Simulation summary

A P-for-O substitution in a-La₀.₄O₀.₆ (mean over sites) was studied in HSE06 (remark: this method failed its lab check; a learned potential made the glass), where its effective Hubbard correlation energy U of the defect in the 0 charge state equals -0.94 eV.
Within r²SCAN+rVV10, amorphous BaO-doped ZrO₂ (21 mol% BaO) (remark: a learned potential made the glass) is found to have a harmonic vibrational heat capacity per unit mass at 100 K of 0.178 J/g·K, a harmonic vibrational heat capacity per unit mass at 150 K of 0.268 J/g·K, a harmonic vibrational heat capacity per unit mass at 200 K of 0.336 J/g·K, a harmonic vibrational heat capacity per unit mass at 250 K of 0.385 J/g·K, a harmonic vibrational heat capacity per unit mass at room temperature of 0.419 J/g·K and a harmonic vibrational heat capacity per unit mass at 400 K of 0.462 J/g·K.